{"compound": "gas-phase reaction PH2(tBu) → PH2 + tBu", "method": "ωB97M-V//PBE0-D3(BJ)", "BDE at 298 K [kJ mol⁻¹]": 277.8, "Gibbs free energy of reaction at 298 K and 1 bar [kJ mol⁻¹]": 223, "Gibbs free energy of reaction at 500 K and 1 bar [kJ mol⁻¹]": 186, "Gibbs free energy of reaction at 700 K and 1 bar [kJ mol⁻¹]": 150}
{"compound": "gas-phase reaction TiCl(OH)3 → Ti(OH)3 + Cl", "method": "ωB97M(2)//PBE0-D3(BJ)", "BDE at 298 K [kJ mol⁻¹]": 407.8}
{"compound": "the gas-phase reaction Hf(OMe)3(SMe) → Hf(OMe)3 + SMe", "method": "ωB97M-V//PBE0-D3(BJ)", "remark": "not checked against measurements", "BDE at 298 K [kJ mol⁻¹]": 369.1, "Gibbs free energy of reaction at 298 K and 1 bar [kJ mol⁻¹]": 313, "Gibbs free energy of reaction at 500 K and 1 bar [kJ mol⁻¹]": 272, "Gibbs free energy of reaction at 700 K and 1 bar [kJ mol⁻¹]": 230}
{"compound": "gas-phase reaction GaHBr2 → GaHBr + Br", "method": "r2SCAN-D4//PBE0-D3(BJ)", "remark": "not checked against measurements", "BDE at 298 K [kJ mol⁻¹]": 358.9}
{"compound": "the gas-phase reaction HfCl4(thf) → HfCl4 + THF", "system": "thf: tetrahydrofuran", "method": "ωB97M-V//PBE0-D3(BJ)", "remark": "not checked against measurements", "BDE at 298 K [kJ mol⁻¹]": 93.6, "Gibbs free energy of reaction at 298 K and 1 bar [kJ mol⁻¹]": 46, "Gibbs free energy of reaction at 500 K and 1 bar [kJ mol⁻¹]": 13, "Gibbs free energy of reaction at 700 K and 1 bar [kJ mol⁻¹]": -19}
{"compound": "gas-phase reaction MoF5(NHMe) → MoF5 + NHMe", "method": "ωB97M-V//PBE0-D3(BJ)", "remark": "not checked against measurements; unsure, as CCSD(T) disagrees", "BDE at 298 K [kJ mol⁻¹]": 195.1, "Gibbs free energy of reaction at 298 K and 1 bar [kJ mol⁻¹]": 137, "Gibbs free energy of reaction at 500 K and 1 bar [kJ mol⁻¹]": 97, "Gibbs free energy of reaction at 700 K and 1 bar [kJ mol⁻¹]": 58}
{"compound": "the gas-phase reaction MoF4 → MoF3 + F", "method": "CCSD(T)//PBE0-D3(BJ)", "BDE at 298 K [kJ mol⁻¹]": 426.5}
{"compound": "gas-phase reaction SnCl4 → SnCl3 + Cl", "method": "PBE0-D3(BJ)", "BDE at 298 K [kJ mol⁻¹]": 341.0, "ΔS(298 K, 1 bar) for the reaction [J/(mol K)]": 149}
{"compound": "gas-phase reaction SiMe2(NH2)2 → SiMe2(NH2) + NH2", "method": "PBE0-D3(BJ)", "remark": "not checked against measurements", "BDE at 298 K [kJ mol⁻¹]": 438.2, "ΔS(298 K, 1 bar) for the reaction [J/(mol K)]": 167}
{"compound": "gas-phase reaction AsI → As + I", "method": "ωB97M(2)//PBE0-D3(BJ)", "BDE at 298 K [kJ mol⁻¹]": 197.0}
{"compound": "the gas-phase reaction Ta(SiMe3)F4 → TaF4 + SiMe3", "method": "PBE0-D3(BJ)", "remark": "not checked against measurements", "BDE at 298 K [kJ mol⁻¹]": 234.1, "ΔS(298 K, 1 bar) for the reaction [J/(mol K)]": 168}
{"compound": "gas-phase reaction Mo(CO)5(OH2) → Mo(CO)5 + H2O", "method": "ωB97M-V//PBE0-D3(BJ)", "remark": "this method missed its lab check", "BDE at 298 K [kJ mol⁻¹]": 73.5, "Gibbs free energy of reaction at 298 K and 1 bar [kJ mol⁻¹]": 39, "Gibbs free energy of reaction at 500 K and 1 bar [kJ mol⁻¹]": 14, "Gibbs free energy of reaction at 700 K and 1 bar [kJ mol⁻¹]": -11}
{"compound": "gas-phase reaction SiCl3I → SiCl2I + Cl", "method": "CCSD(T)//PBE0-D3(BJ)", "BDE at 298 K [kJ mol⁻¹]": 438.4}
{"compound": "gas-phase reaction AsCl2(OtBu) → AsCl2 + OtBu", "method": "PBE0-D3(BJ)", "remark": "not checked against measurements", "BDE at 298 K [kJ mol⁻¹]": 288.8, "ΔS(298 K, 1 bar) for the reaction [J/(mol K)]": 186}
{"compound": "gas-phase reaction AsH2(iPr) → AsH2 + iPr", "method": "PBE0-D3(BJ)", "BDE at 298 K [kJ mol⁻¹]": 235.0, "ΔS(298 K, 1 bar) for the reaction [J/(mol K)]": 175}
{"compound": "gas-phase reaction TiCp(NEt2)3 → TiCp(NEt2)2 + NEt2", "method": "ωB97M(2)//PBE0-D3(BJ)", "remark": "not checked against measurements", "BDE at 298 K [kJ mol⁻¹]": 280.8}
{"compound": "gas-phase reaction InF3(CO) → InF3 + CO", "method": "ωB97M-V//PBE0-D3(BJ)", "remark": "this method missed its lab check", "BDE at 298 K [kJ mol⁻¹]": 44.0, "Gibbs free energy of reaction at 298 K and 1 bar [kJ mol⁻¹]": 8, "Gibbs free energy of reaction at 500 K and 1 bar [kJ mol⁻¹]": -18, "Gibbs free energy of reaction at 700 K and 1 bar [kJ mol⁻¹]": -44}
{"compound": "gas-phase reaction WF6(thf) → WF6 + THF", "system": "thf: tetrahydrofuran", "method": "ωB97M-V//PBE0-D3(BJ)", "remark": "this method missed its lab check", "BDE at 298 K [kJ mol⁻¹]": 24.7, "Gibbs free energy of reaction at 298 K and 1 bar [kJ mol⁻¹]": -26, "Gibbs free energy of reaction at 500 K and 1 bar [kJ mol⁻¹]": -62, "Gibbs free energy of reaction at 700 K and 1 bar [kJ mol⁻¹]": -97}
{"compound": "gas-phase reaction Pd(PMe3)2 → Pd(PMe3) + PMe3", "method": "PBE0-D3(BJ)", "remark": "not checked against measurements", "BDE at 298 K [kJ mol⁻¹]": 160.4, "ΔS(298 K, 1 bar) for the reaction [J/(mol K)]": 151}
{"compound": "the gas-phase reaction SeMe(OEt) → SeMe + OEt", "method": "r2SCAN-D4//PBE0-D3(BJ)", "remark": "not checked against measurements", "BDE at 298 K [kJ mol⁻¹]": 202.6}
{"compound": "gas-phase reaction La(iPr)3 → La(iPr)2 + iPr", "method": "ωB97M-V//PBE0-D3(BJ)", "remark": "not checked against measurements", "BDE at 298 K [kJ mol⁻¹]": 257.9, "Gibbs free energy of reaction at 298 K and 1 bar [kJ mol⁻¹]": 201, "Gibbs free energy of reaction at 500 K and 1 bar [kJ mol⁻¹]": 160, "Gibbs free energy of reaction at 700 K and 1 bar [kJ mol⁻¹]": 121}
{"compound": "gas-phase reaction Hf(OMe)4(CO) → Hf(OMe)4 + CO", "method": "ωB97M-V//PBE0-D3(BJ)", "remark": "not checked against measurements", "BDE at 298 K [kJ mol⁻¹]": 7.0, "Gibbs free energy of reaction at 298 K and 1 bar [kJ mol⁻¹]": -18, "Gibbs free energy of reaction at 500 K and 1 bar [kJ mol⁻¹]": -38, "Gibbs free energy of reaction at 700 K and 1 bar [kJ mol⁻¹]": -58}
{"compound": "gas-phase reaction Ir(MeCp)(CO)2 → Ir(MeCp)(CO) + CO", "method": "PBE0-D3(BJ)", "remark": "not checked against measurements; a ground state's spin is unsure", "BDE at 298 K [kJ mol⁻¹]": 297.0, "ΔS(298 K, 1 bar) for the reaction [J/(mol K)]": 167}
{"compound": "gas-phase reaction TiCpI3 → TiCpI2 + I", "method": "CCSD(T)//PBE0-D3(BJ)", "BDE at 298 K [kJ mol⁻¹]": 228.0}
{"compound": "the gas-phase reaction CuCl(N2) → CuCl + N2", "method": "PBE0-D3(BJ)", "remark": "this method missed its lab check", "BDE at 298 K [kJ mol⁻¹]": 107.4, "ΔS(298 K, 1 bar) for the reaction [J/(mol K)]": 136}
{"compound": "gas-phase reaction TaCl4(NHEt) → TaCl4 + NHEt", "method": "ωB97M-V//PBE0-D3(BJ)", "remark": "not checked against measurements", "BDE at 298 K [kJ mol⁻¹]": 322.7, "Gibbs free energy of reaction at 298 K and 1 bar [kJ mol⁻¹]": 268, "Gibbs free energy of reaction at 500 K and 1 bar [kJ mol⁻¹]": 230, "Gibbs free energy of reaction at 700 K and 1 bar [kJ mol⁻¹]": 192}
{"compound": "gas-phase reaction ScMe3 → ScMe2 + Me", "method": "ωB97M(2)//PBE0-D3(BJ)", "remark": "not checked against measurements", "BDE at 298 K [kJ mol⁻¹]": 281.5}
{"compound": "the gas-phase reaction In(mmp)3 → In(mmp)2 + mmp", "system": "mmp: 1-methoxy-2-methyl-2-propoxo", "method": "ωB97M-V//PBE0-D3(BJ)", "remark": "not checked against measurements", "BDE at 298 K [kJ mol⁻¹]": 368.3, "Gibbs free energy of reaction at 298 K and 1 bar [kJ mol⁻¹]": 300, "Gibbs free energy of reaction at 500 K and 1 bar [kJ mol⁻¹]": 252, "Gibbs free energy of reaction at 700 K and 1 bar [kJ mol⁻¹]": 204}
{"compound": "gas-phase reaction ReO3(OH) → ReO3 + OH", "method": "ωB97M(2)//PBE0-D3(BJ)", "remark": "not checked against measurements", "BDE at 298 K [kJ mol⁻¹]": 443.9}
{"compound": "gas-phase reaction V(SMe)4 → V(SMe)3 + SMe", "method": "ωB97M-V//PBE0-D3(BJ)", "remark": "not checked against measurements; unsure, as CCSD(T) disagrees", "BDE at 298 K [kJ mol⁻¹]": 222.5, "Gibbs free energy of reaction at 298 K and 1 bar [kJ mol⁻¹]": 172, "Gibbs free energy of reaction at 500 K and 1 bar [kJ mol⁻¹]": 134, "Gibbs free energy of reaction at 700 K and 1 bar [kJ mol⁻¹]": 96}
{"compound": "gas-phase reaction Zn(iPr)Cl → ZnCl + iPr", "method": "ωB97M-V//PBE0-D3(BJ)", "remark": "this method missed its lab check", "BDE at 298 K [kJ mol⁻¹]": 268.2, "Gibbs free energy of reaction at 298 K and 1 bar [kJ mol⁻¹]": 217, "Gibbs free energy of reaction at 500 K and 1 bar [kJ mol⁻¹]": 181, "Gibbs free energy of reaction at 700 K and 1 bar [kJ mol⁻¹]": 146}
{"compound": "the gas-phase reaction BH2(OtBu) → BH(OtBu) + H", "method": "ωB97M-V//PBE0-D3(BJ)", "remark": "not checked against measurements", "BDE at 298 K [kJ mol⁻¹]": 435.7, "Gibbs free energy of reaction at 298 K and 1 bar [kJ mol⁻¹]": 400, "Gibbs free energy of reaction at 500 K and 1 bar [kJ mol⁻¹]": 375, "Gibbs free energy of reaction at 700 K and 1 bar [kJ mol⁻¹]": 349}